Simulation summary

α-tantalum hemicarbide(112̄0) surface, film 7.7 angstroms in thickness by DFT (LDA) (remark: doubtful: it includes the strain energy of another functional's geometry) -> surface energy 3.88 J/m2